- low-density amorphous structure of InGaZnO4 at 4.75 grams per cubic centimetre, O atom (bonded to 2 In, 1 Ga and 1 Zn; 3.53 Å from the defect) at two interstitial H from a split H2 (charge 0; as one H on metal and a hydroxyl; the metals nearest to either H are Zn at 1.9 Å, In at 1.9 Å, Ga at 2.4 Å, In at 2.5 Å and Zn at 3.2 Å): LAK on r²SCAN geometries (remark: such values missed their lab check; a learned potential made the glass) ¹⁷O quadrupole coupling constant (C_Q) 1.53 MHz
- amorphous In-Ga oxide (In:Ga = 3:1), O atom (bonded to 2 In and 1 Ga; 3.85 Å from the defect) at two interstitial H from a split H2 (charge 0; as one H on metal and a hydroxyl; the metals nearest to either H are In at 1.9 Å, In at 2.4 Å, Ga at 2.4 Å, In at 2.5 Å and In at 2.9 Å): HSE06 on r²SCAN geometries (remark: such values missed their lab check; a learned potential made the glass) ¹⁷O quadrupole coupling constant (C_Q) 3.92 MHz
- non-crystalline Ga-Zn oxide of metal composition Ga:Zn = 5:1, O atom (bonded to 3 Ga; 3.23 Å from the defect) at interstitial H (charge -1; as a hydroxyl; nearest metals Ga at 2.5 Å, Zn at 2.6 Å, Ga at 2.7 Å, Zn at 2.8 Å and Ga at 3.0 Å): LAK on r²SCAN geometries (remark: such values missed their lab check; a learned potential made the glass; metals trap two of the electrons) ¹⁷O quadrupole coupling constant (C_Q) 4.79 MHz
- amorphous Ga2O3, O atom (bonded to 3 Ga; 3.73 Å from the defect) at an O vacancy holding one H (charge -1; as H on metal; the missing O was bonded to 3 Ga; nearest metals Ga at 1.7 Å, Ga at 1.9 Å, Ga at 2.1 Å, Ga at 3.1 Å and Ga at 3.3 Å): LAK on r²SCAN geometries (remark: such values missed their lab check; a learned potential made the glass; metals trap two of the electrons; includes a lasting rearrangement of the glass) ¹⁷O quadrupole coupling constant (C_Q) 4.52 MHz
- amorphous Ga-Zn oxide (Ga:Zn = 2:1), O atom (bonded to 2 Ga and 1 Zn; 3.67 Å from the defect) at an O vacancy (charge +2; the missing O was bonded to 2 Ga and 1 Zn; nearest metals Zn at 1.8 Å, Ga at 2.1 Å, Ga at 2.6 Å, Zn at 3.0 Å and Ga at 3.3 Å): DFT-r2SCAN (remark: such values missed their lab check; a learned potential made the glass) ¹⁷O quadrupole coupling constant (C_Q) 2.23 MHz, electric field gradient asymmetry parameter 0.30
- non-crystalline In-Ga oxide of metal composition In:Ga = 1:2, O atom (neighbours Ga at 1.78 Å (which has 3 O), Ga at 1.88 Å (5 O), Ga at 2.01 Å (5 O); 2.45 Å from the defect) at an O vacancy holding one H (charge +1; as H on metal; the missing O was bonded to 2 Ga; nearest metals Ga at 1.8 Å, Ga at 2.0 Å, Ga at 2.7 Å, In at 3.3 Å and In at 3.6 Å): LAK on r²SCAN geometries (remark: such values missed their lab check; a learned potential made the glass) ¹⁷O quadrupole coupling constant (C_Q) 3.96 MHz, electric field gradient asymmetry parameter 0.62
- amorphous In-Ga-Zn oxide (In:Ga:Zn = 1:2:1), O atom (bonded to 3 Ga; 3.45 Å from the defect) at interstitial H (charge +1; as a hydroxyl; nearest metals Ga at 2.5 Å, In at 2.7 Å, In at 3.0 Å, Zn at 3.0 Å and Ga at 3.1 Å): LAK on r²SCAN geometries (remark: such values missed their lab check; a learned potential made the glass) ¹⁷O quadrupole coupling constant (C_Q) 4.39 MHz
- amorphous indium gallium zinc oxide with an atomic ratio of In:Ga:Zn = 1:4:1, O atom (neighbours Ga at 1.86 Å (which has 5 O), Zn at 1.96 Å (4 O), Ga at 1.98 Å (5 O), Ga at 2.22 Å (4 O); 2.44 Å from the defect) at interstitial H (charge -1; as H on metal; nearest metals Ga at 1.6 Å, Zn at 2.4 Å, Ga at 2.8 Å, Zn at 2.9 Å and Ga at 3.0 Å): LAK on r²SCAN geometries (remark: such values missed their lab check; a learned potential made the glass; usually not the lowest form at this charge) ¹⁷O quadrupole coupling constant (C_Q) 2.70 MHz, electric field gradient asymmetry parameter 0.82